Computed values

The (110) surface of V4Mo5 (space group C2/m) (11.2 Å film) was studied in HSE06, where its WF equals 4.02 eV.